Computed values

## CaSbO₄ (space group P1̄)
PBEsol results
shear modulus (VRH average): 36.14 GPa
Young's modulus (Voigt–Reuss–Hill average): 96.54 GPa
polycrystalline Poisson's ratio ν (Hill average): 0.336
longitudinal sound velocity v_l (polycrystalline): 5.761 km s⁻¹
polycrystalline transverse sound velocity: 2.867 km s⁻¹

## Sn₄NiPd (space group P2₁/c)
r2SCAN results
min. internuclear distance: 2.554 Å